TaNb2AsP2 (space group Cm), +2% uniaxial strain along [100]
functional: PBE
lattice constant a: 12.27 Å
lattice parameter b: 3.363 Å
unit-cell parameter c: 10.11 Å
ρ_calc: 8.366 g/cm3
⟨d_NN⟩: 2.560 Å
minimum first-shell distance around Ta: 2.553 Å

BN (space group No. 42)
functional: HSE06
calculated bandgap energy: 4.67 eV
experimental value: BN (phase not stated): band gap = 6.4 eV (300 K, indirect)

TiRu3O8 (space group P2/m), -3% biaxial strain in the (001) plane
functional: PBEsol
lattice constant a: 4.389 Å
lattice parameter b: 2.960 Å
unit-cell parameter c: 9.393 Å
ρ_calc: 6.519 g/cm3
⟨d_NN⟩: 1.932 Å
minimum first-shell distance around O: 1.913 Å

CdZnS2 (space group No. 156), (0001)-plane biaxial strain: +1.5%
functional: PBE
m_e*: 0.14 m0